{"formula": "CrRh₄CuGa₂", "sg": "P4/mmm, #123", "case": "at 2.5 GPa", "xc": "DFT (PBEsol)", "calculated Eg [eV]": 0.00}
{"formula": "ZnZrO₃", "sg": "R3̄, #148", "case": "on the lattice of ZnTiO3", "xc": "r2SCAN+rVV10", "calculated Eg [eV]": 4.24}
{"formula": "In6GaSbAs6", "sg": "R3m", "xc": "HSE12", "calculated Eg [eV]": 0.48}
{"formula": "Al₅NAs₄", "sg": "Imm2, #44", "case": "on the lattice of Ga5NAs4", "xc": "DFT (PBEsol)", "calculated Eg [eV]": 0.00}
{"formula": "LiHfPtIn", "sg": "F4̄3m, #216", "xc": "HSE06 hybrid DFT", "calculated Eg [eV]": 1.44}
{"formula": "V₆Pd₂CuAu", "sg": "Amm2, #38", "xc": "HISS", "calculated Eg [eV]": 0.00}
{"formula": "AuInS₂", "sg": "R3̄m, #166", "xc": "DD-r2SCANH", "calculated Eg [eV]": 2.03}
{"formula": "ordered TiMoS₂.₅Te₁.₅", "sg": "P3m1, #156", "case": "+2.25% uniaxial strain along [1-100], other dimensions held", "xc": "HSE12s", "calculated Eg [eV]": 0.00}